Computed values

LAK on r²SCAN geometries gives Ge (Fd-3m) doped with 1.85 at.% substitutional Ga (8.1×10²⁰ cm⁻³) (regularly spaced neutral dopants, constrained to the pristine r2SCAN cell, no SO coupling, CBM assigned to the L point) (remark: not checked against measurements) an rms hole–defect scattering matrix element of the dopant multiplied by supercell volume Ω, for q = 0.64 Å⁻¹ at 0.47 eV from the valence band maximum of 21 eV Å³.
TASK on r²SCAN+rVV10 geometries gives 2H-MoS2 (P63/mmc) containing 2.3×10²¹ cm⁻³ substitutional Ta_Mo defects (12.5% of Mo sites) (periodically doped bulk layered solid, neutral dopants, cell held at the pristine r2SCAN+rVV10 size and shape, no spin-orbit interaction) (remark: not checked against measurements) an rms hole–defect scattering matrix element of the dopant multiplied by supercell volume Ω, for q = 1.14 Å⁻¹ at 0.90 eV from the valence band maximum of 70 eV Å³.
TASK on r²SCAN geometries gives In-site-doped InP (F-43m) with 6.1×10²⁰ Be atoms per cm³ (3.12% of that sublattice) (periodic doping, neutral charge state, lattice vectors held at pristine r2SCAN+rVV10 values, SOC off) (remark: not checked against measurements) an rms hole–defect scattering matrix element of the dopant multiplied by supercell volume Ω, for q = 0.53 Å⁻¹ at 0.23 eV from the valence band maximum of 36 eV Å³.
HSE06 on r²SCAN geometries gives GaN (hexagonal, P63mc) with 2.78% Mg occupancy on the Ga site (1.2×10²¹ cm⁻³) (periodically doped with neutral impurities, r2SCAN cell parameters from before doping, excluding SOC) (remark: not checked against measurements) an rms hole–defect scattering matrix element of the dopant multiplied by supercell volume Ω, for q = 0.61 Å⁻¹ at 0.17 eV from the valence band maximum of 32 eV Å³.